DFT results

Formula & Case & Theory & Remark & E$_t$ − E$_v$ (+1/0), Si$_{0.25}$Ge$_{0.75}$ [eV] & Depth of the (+1/0) level below the Si$_{0.25}$Ge$_{0.75}$ conduction band minimum [eV] & +1/0 CTL referenced to the VBM of amorphous SiO$_2$ [eV] & Separation between the amorphous SiO$_2$ conduction-band edge and the +1/0 trap level, E$_C$ − E$_t$ [eV] & E$_t$ − E$_v$ (0/-1), Si$_{0.25}$Ge$_{0.75}$ [eV] & Depth of the (0/-1) level below the Si$_{0.25}$Ge$_{0.75}$ conduction band minimum [eV] \\
\hline
interstitial H near the interface of SiO2 on relaxed Si0.25Ge0.75(001) & 8.7 Å into the Si0.25Ge0.75 from interface 1, bonded to 1 Ge + 1 Si at charge +1, bonded to 1 Si at charge -1 & DFT-HSE06 & one site in one model; a metastable level; its depth differs with its charge; this method missed its lab check & 0.63 & 0.20 & 5.00 & 2.47 & 0.21 & 0.62 \\